C4Ge3HfSi6 (R3m) / AM05 / theoretical band-gap energy 0.0 eV